At the r²SCAN level, MgZnO2, Pmc2₁ phase, with 6.25% of Zn replaced by Mo (1.3 × 10^21 cm^-3) (ordered alloy, periodic array of neutral dopants, at the undoped r2SCAN lattice, site symmetry 1, no spin-orbit coupling) (remark: the same calculation in HSE06 missed its lab check; another form is close in energy, and other methods may prefer it; dopant states pin the Fermi level, so the carrier count is an estimate) shows an optical effective mass along a (undoped host with as many electrons in rigid bands) of 0.353 m_e, an optical effective mass along b (undoped host with as many electrons in rigid bands) of 0.372 m_e and an optical effective mass along c (undoped host with as many electrons in rigid bands) of 0.362 m_e.